Calculated properties

| crystal | system | theory | remark | energy change from the stoichiometric interface (relative to O2 and H2 at 0 K, uncorrected) [eV per OH added] |
|---|---|---|---|---|
| ferroelectric Pca2_1 Hf0.5Zr0.5O2(111) film sandwiched between Ru(0001) electrodes under short-circuit conditions | 6 cation planes thick, ordered alloy, hcp Ru strained to fit the film, abrupt single-domain model, polarization counted from cubic fluorite, with 1/2 O added and 1/2 H added for each outermost cation at its top interface, polarized away from the top interface | r2SCAN+rVV10 | not checked against measurements; includes any change in the interface's reconstruction | -2.75 |